Computed values

formula & system & theory & remark & result \\
\hline
α-cristobalite SiO2(101) with 4.9 single silanols per nm² & reaction O-H* + O-SiH2(NEt2)* → (O)2SiH2* + HNEt2 (later ligand exchange; following O-H* + SiH2(NEt2)2 → O-SiH2(NEt2)* + HNEt2; the grafted Si is bonded to one O of the surface), 1.63 nm² cell & HSE06-D3(BJ)//r²SCAN+rVV10 & not checked against measurements & E(separated products) − E(initial state) 0.28 eV; reaction energy with the products still adsorbed -0.01 eV; energy cost of releasing the product molecule from the surface into the gas phase 0.29 eV \\
SiH3CH3* → SiH2CH3* + H* on Si/Ti-terminated Ti5Si3(0001) & - & optB88-vdW//rev-vdW-DF2 & not checked against measurements; the program warned about an electronic state & ΔEr (each adsorbed species calculated separately) -1.03 eV \\
Ge(110) surface with its remaining dangling bonds terminated by H & reaction F* + H* → HF(g) (recombinative desorption) at two bonded surface atoms (Ge-F and Sn-H), periodic surface cell, 1.36 nm² & rev-vdW-DF2//r²SCAN+rVV10 & not checked against measurements & net reaction energy to the desorbed, separated products 0.96 eV; reaction energy with products still adsorbed 0.68 eV; E_des (product) 0.28 eV \\
step N2O* → NO* + N* on COD-precovered Ru(0001) (1.3 COD/nm²) & 1.59 nm² cell, cod: 1,5-cyclooctadiene & r²SCAN+rVV10//rev-vdW-DF2 & not checked against measurements & ΔEr (each adsorbed species calculated separately) -2.21 eV \\
the reaction Zr(N(CH3)2)3(Cp)* → Zr(cyclo[CCHCHCHCH])(N(CH3)2)3* + H* on Al-terminated D023-ZrAl3(110) & - & r²SCAN+rVV10//rev-vdW-DF2 & this method puts whole depositions too far uphill & ΔEr (each adsorbed species calculated separately) -0.48 eV \\
dissociation of SiH2Br2* into SiHBr2* and H* on the Si-terminated HfSi(210) surface (lattice parameters b < c < a) & - & optB88-vdW//rev-vdW-DF2 & not checked against measurements & ΔEr (each adsorbed species calculated separately) -0.17 eV \\
CHCHCHCHCCHCH* dissociation to CHCHCCHCHCHC* and H* on NiSi(010) with mixed Ni/Si termination (indexed with b < a < c) & - & rev-vdW-DF2 & not checked against measurements; the surface itself rearranges & ΔEr (each adsorbed species calculated separately) -0.76 eV \\
ZrO2 in the amorphous state & reaction Zr-O + CH3OH → Zr-OCH3 + H-O of one molecule with one Zr-O bond, one bond chosen as representative, 2.13 Å long, coordination 6 O at the attacked Zr and 3 Zr at the leaving O, angles to the bond at that O 110° and 143° & r²SCAN on r²SCAN+rVV10 geometries & the same calculation in r2SCAN+rVV10 missed its lab check on reaction energies; a learned potential made the glass; other bonds change too; the search is unsure in glasses with a metal; the molecule splits at another bond first; the attacked bond doesn't fully break & reaction energy relative to the gas-phase molecule and the pristine glass (negative = exothermic) 2.66 eV \\
fluorinated β-Ga2O3(010), with 11.6 F per nm² & ligand transfer F* + TiCl4 → Cl* + TiFCl3, which hands Cl to a top Ga atom (originally bonded to 3 F and 2 O; already with 2 Cl in place of as many F), 1.37 nm² cell & RPBE//r²SCAN+rVV10 & not checked against measurements; the ligand ends on another atom; the surface is metastable, as it has a lower form & reaction energy from the most stable bound state found to the separated products -0.25 eV \\
surface reaction CH2CHCH(ads) + O(ads) → CH2CCH(ads) + OH(ads) on Rh(100) & - & optB88-vdW//rev-vdW-DF2 & not checked against measurements & ΔEr (each adsorbed species calculated separately) -0.37 eV \\
*SiF3CH3 → *CH3 + *SiF3 on the Si-terminated (110) facet of Mo5Si3 & - & RPBE//rev-vdW-DF2 & not checked against measurements & ΔEr (each adsorbed species calculated separately) 0.15 eV \\
reaction AlH(N(CH3)2)2* → AlH(N(CH3)2)* + N(CH3)2* on Al-terminated NiAl(100) & - & rev-vdW-DF2 & this method puts whole depositions too far uphill & ΔEr (each adsorbed species calculated separately) 0.04 eV \\
Si3H8* → SiH3SiHSiH3* + H* on Ru/Si-terminated RuSi(110) (CsCl-type) with 12.3 O per nm² already adsorbed & cell cross-section 0.97 nm^2 & rev-vdW-DF2 & not checked against measurements; the surface itself rearranges; the layer rearranges into a lower form than its reference; an adsorbed state may be short-lived; it may split as it lands; the layer has a lower arrangement that the search missed; the search may have missed a lower arrangement of the layer; may include a further rebuilding of the surface & ΔEr (each adsorbed species calculated separately) -0.48 eV \\
formation of Ir(CH2CHCH2)2* and CH2CHCH2* from Ir(CH2CHCH2)3* on iridium (111) precovered with CH3C at an areal density of 3.7 × 10¹⁴ cm⁻² & cell cross-section 1.61 nm^2 & optB88-vdW//rev-vdW-DF2 & this method puts whole depositions too far uphill & ΔEr (each adsorbed species calculated separately) -2.59 eV \\
deligation of acetylacetonate, Al(acac)I2* → AlI2* + acac*, on Al-terminated Ni2Al3(10-11) & acac: acetylacetonate & rev-vdW-DF2 & this method puts whole depositions too far uphill & ΔEr (each adsorbed species calculated separately) 0.09 eV \\
surface reaction Ta(CH3O)(NH2)(ads) → Ta(CH3OH)(NH)(ads) on N-terminated ε-TaN(10-11) & - & RPBE//rev-vdW-DF2 & this method puts whole depositions too far uphill & ΔEr (each adsorbed species calculated separately) 1.38 eV \\